Calculated properties

Cu2SnO3 (Imm2), holes; r²SCAN + spin-orbit coupling (remark: The undoped crystal's own electrons and holes change the coefficient by 10 μV/K or more up to 10²¹ per cm³ at 300 K, up to 10²¹ at 600 K and up to 10²¹ at 900 K, and the second set's often at heavier doping and lower temperature too. Those values, of which some even have their sign reversed, hang on the overlap, and on giving electrons and holes the same relaxation time. r2SCAN can close a real gap. HSE06 gives these bands no gap); Seebeck coefficient S at T = 900 K and doping concentration 1e+18 cm⁻³ -26 μV K⁻¹; Seebeck coefficient S at T = 900 K and doping concentration 1e+19 cm⁻³ -25 μV K⁻¹; Seebeck coefficient S at T = 900 K and doping concentration 1e+20 cm⁻³ -21 μV K⁻¹; Seebeck coefficient S at T = 900 K and doping concentration 1e+21 cm⁻³ 20 μV K⁻¹
LaPdScSe3 (P21/m, monoclinic), conduction-band electrons; r²SCAN + spin-orbit coupling (remark: The undoped crystal's own electrons and holes change the coefficient by 10 μV/K or more up to 10²⁰ per cm³ at 300 K, up to 10²⁰ at 600 K and up to 10²⁰ at 900 K, and the second set's often at heavier doping and lower temperature too. Those values hang on the overlap, and on giving electrons and holes the same relaxation time. r2SCAN can close a real gap. HSE06 gives these bands a gap of 0.21 eV); Seebeck coefficient S at T = 900 K and doping concentration 1e+18 cm⁻³ -50 μV K⁻¹; Seebeck coefficient S at T = 900 K and doping concentration 1e+19 cm⁻³ -53 μV K⁻¹; Seebeck coefficient S at T = 900 K and doping concentration 1e+20 cm⁻³ -84 μV K⁻¹; Seebeck coefficient S at T = 900 K and doping concentration 1e+21 cm⁻³ -63 μV K⁻¹
Zn3V2O8 (Cmce); DFT-r2SCAN; high-frequency dielectric constant ε∞ 4.59; ionic dielectric constant ε_ion 8.53; RI 2.14; birefringence 0.037; reflectance in the transparent region below the gap 0.132; electronic dipole polarizability 18.7 Å³ per formula unit
Gd2S3-type Y2O3, conduction-band electrons; HSE06 + spin-orbit coupling; Seebeck coefficient S at T = 300 K and doping concentration 1e+18 cm⁻³ -438 μV K⁻¹; Seebeck coefficient S at T = 300 K and doping concentration 1e+19 cm⁻³ -246 μV K⁻¹; Seebeck coefficient S at T = 300 K and doping concentration 1e+20 cm⁻³ -89 μV K⁻¹; Seebeck coefficient S at T = 300 K and doping concentration 1e+21 cm⁻³ -20 μV K⁻¹
PtBe5 (F-43m, cubic); HSE06 + spin-orbit coupling; intrinsic electron or hole concentration at 300 K 7.6e+16 cm^-3; intrinsic electron or hole concentration at 600 K 6.2e+18 cm^-3; intrinsic electron or hole concentration at 900 K 3.5e+19 cm^-3
spinel MgSc2Se4 (Fd-3m); DFT-r2SCAN; average second-order on-site IFC of Mg atoms 88 N/m; average second-order on-site IFC of Sc atoms 116 N/m; average second-order on-site IFC of Se atoms 106 N/m
AgMnInTe3 (Cm); r²SCAN+rVV10 and PBEsol+U; frequency ω of the strongest infrared-active mode 178 cm⁻¹; IIR of the strongest band 125 km/mol; total integrated IR intensity 663 km/mol; highest polar LO phonon frequency 210 cm⁻¹
LaV3O9 (P21/m, monoclinic), conduction-band electrons; r²SCAN + spin-orbit coupling; maximum S²σ/τ at 300 K 14 ×10¹⁰ W/(m K² s); maximum S²σ/τ at 600 K 20 ×10¹⁰ W/(m K² s); maximum S²σ/τ at 900 K 20 ×10¹⁰ W/(m K² s)